Simulation summary

compound; space group; case; functional; remark; result
Mo2GeAs; P-6m2; (11-21) surface; r2SCAN meta-GGA; -; E_surf 2.1 J/m2
BeSiP2; Pmc21; -; r2SCAN meta-GGA; -; bulk modulus B 100 GPa
triclinic AlBe3CuTe5; P1; (011) slab; r2SCAN+rVV10; -; E_surf 0.6 J/m2
orthorhombic BeSiN2; -; (110) slab; r2SCAN+rVV10; -; VBM depth below vacuum 5.5 eV
monoclinic GaCuSi2As4; Pc; -; HSE06 hybrid DFT; -; V/N 21 Å3/atom
TaS; P-6m2; -; r2SCAN meta-GGA; -; "transport spin polarization (negative if minority spins dominate) 0.00 %; smallest unscreened plasma frequency for any polarisation direction 6.28 eV; ω_p (maximum over directions) 8.03 eV; ρλ 7.4 10⁻¹⁶ Ω m²; (ρλ)_min (best transport axis) 5.8 10⁻¹⁶ Ω m²; ρ × λ (worst-case axis) 8.5 10⁻¹⁶ Ω m²"
Ag4NiCo2MnO8; P2/m; temperature: 300; r2SCAN+U; without scattering by spins; "lattice thermal conductivity along the most conductive direction at 300 K (BTE, r2SCAN+U) 39.91 W m-1 K-1; directionally averaged isotopically pure lattice thermal conductivity κ_lat at 300 K from the Boltzmann transport equation with r²SCAN+U 33.50 W m-1 K-1; BTE-calculated LTC along the a axis at 300 K using r2SCAN+U 30.77 W m-1 K-1; lattice contribution to the thermal conductivity along b at 300 K (Peierls–Boltzmann equation, r2SCAN with a Hubbard U correction) 39.91 W m-1 K-1; κ_ph ∥ c (300 K, BTE, r2SCAN with Hubbard U) 29.48 W m-1 K-1"
monoclinic Al2In4AgLi5Te12; C2; (10-1) slab; r2SCAN meta-GGA; -; E_surf 0.3 J/m2
orthorhombic TiSrTl2S4; P2_12_12; -; r2SCAN+rVV10; -; "theoretical density 5.24 g/cm3; energy relative to competing phases 37 meV atom⁻¹; cohesive energy 4.32 eV atom⁻¹"
cubic RuTcSc2; Fm-3m; -; linear response in r2SCAN; -; electron-phonon mass enhancement parameter λ 0.86
CrWO4; C2/m; -; HSE06 hybrid DFT; -; calculated energy gap 1.8 eV
rhombohedral Sn3TiLu4O14; R-3m; -; r2SCAN meta-GGA; -; "shear modulus μ 106 GPa; Young's modulus E 270 GPa"
orthorhombic GaCu14Ge; Amm2; -; r2SCAN with the coupling to phonons; -; γ (r2SCAN) 14.72 mJ/(mol K²)
monoclinic Ti2O6Te; P2_1/c; -; Meep, on r2SCAN+rVV10 with the gap of HSE06; -; flat-lens zone efficiency η under 532 nm illumination 54 %
MnRh2O4; Fd-3m; temperature: 300; HSE06 hybrid DFT; without scattering by spins; "BTE-calculated κ_latt in the direction of easiest heat flow at 300 K (DFT-HSE06) 54.76 W m-1 K-1; directionally averaged lattice thermal conductivity κ_L of the isotopically pure crystal at 300 K from the HSE06 phonon BTE 55.21 W m-1 K-1; a-axis lattice thermal conductivity at 300 K (BTE, HSE06) 54.76 W m-1 K-1; κ_lat along the b axis at 300 K from the phonon Boltzmann equation in HSE06 54.76 W m-1 K-1; lattice thermal cond. κ_latt ∥ c (T = 300 K, HSE06, Boltzmann eq.) 54.76 W m-1 K-1"
SrCuPF; P4/nmm; -; r2SCAN+rVV10; -; "shear modulus μ 47 GPa; Young's modulus E 119 GPa"
rhombohedral AlCdGe3Si3AsSe; R3m; -; r2SCAN meta-GGA; -; formation energy from the elements -0.2 eV atom⁻¹
Tl2MgTe2; R-3m; -; rev-vdW-DF2; -; "theoretical density 7.08 g/cm3; energy relative to competing phases 52 meV atom⁻¹; N(E_F) 0.07 per eV per atom"
rhombohedral Ru2Fe8TiSi9; R-3m; spin-orbit: if heavy; anisotropic Eliashberg theory in r2SCAN; -; anisotropic Eliashberg Tc with the r2SCAN functional (incl. SOC correction, if any) 0.0 K
monoclinic FeMnAs2; C2/m; (11-1) slab; r2SCAN meta-GGA; -; work function Φ 4.8 eV
rhombohedral Hf4CN3; R-3m; compare: mixture; DFT-LDA; -; DFT-LDA bandgap E_g 0.00 eV
monoclinic SnMgAsP; Cc; -; HSE06 hybrid DFT; -; calculated energy gap 1.6 eV
tetragonal RbO2; I4/mmm; -; r2SCAN+rVV10; -; "ratio of the second-largest to the largest principal plasma energy 0.80; α_sol (flat surface) 95 %; luminous transmittance in daylight (10 nm film) 99 %; plasmonic figure of merit −ε′/ε″ at 633 nm 0.00; optical reflectance for 633 nm light 4 %"
tetragonal Al2GaAgSb2Te2; P-4m2; -; r2SCAN+rVV10; -; "theoretical density 5.13 g/cm3; energy relative to competing phases 18 meV atom⁻¹; cohesive energy 3.33 eV atom⁻¹"
cubic Tl4Na16GeTe12; I23; -; HSE06 hybrid DFT; -; V/N 31 Å3/atom
cubic HgCaSi; F-43m; temperature: 300; r2SCAN+rVV10; without scattering by electrons; "r2SCAN-BTE phonon thermal conductivity at 300 K, maximised over all directions 2.10 W m-1 K-1; lattice contribution to the thermal conductivity at 300 K (directional average, single isotope per element, r2SCAN + BTE) 2.15 W m-1 K-1; r2SCAN phonon thermal conductivity in the a direction at 300 K from Boltzmann transport theory 2.10 W m-1 K-1; κ_L along b at 300 K (r2SCAN, phonon BTE) 2.10 W m-1 K-1; c-axis phonon thermal conductivity κ_ph at T = 300 K (Boltzmann transport equation, r²SCAN meta-GGA) 2.10 W m-1 K-1"
orthorhombic IrTcSi3; Pbcn; temperature: 300; HSE06 hybrid DFT; -; "directionally averaged lattice thermal conductivity κ_L of the isotopically pure crystal at 300 K from the HSE06 phonon BTE 2.62 W m-1 K-1; four-phonon scattering rate normalized to the total rate for heat-carrying phonons at 300 K (BTE at the HSE06 level) 18.0 %; mean free path above which phonons carry half of the heat at 300 K (Boltzmann transport, HSE06) 18.3 nm"
TaSiO4; C2/m; -; HSE06 hybrid DFT; -; magnetization M 0.0 μB per atom
rhombohedral Zr3InN4; R-3m; -; r2SCAN meta-GGA; -; V/N 12 Å3/atom
CoIrSe3; P21/c; (102) surface, no spin; r2SCAN+rVV10; -; E_surf 1.2 J/m2
rhombohedral GaInTe2; R3m; -; HSE06+D3; -; magnetization M 0.0 μB per atom
monoclinic MoV2Bi2Cs2O12; Cc; -; G₀W₀@r2SCAN (with r2SCAN's spin-orbit coupling added); -; "calculated smallest direct gap from G0W0 with spin-orbit coupling 4.73 eV; calculated ΔE_g (direct minus fundamental, SOC-corrected G0W0) 0.02 eV"